First-principles data

MS-PBEl gives CdZr2N (R-3m, no. 166) (remark: doubtful: it includes the strain energy of another functional's geometry) an enthalpy of formation of -0.97 eV per atom.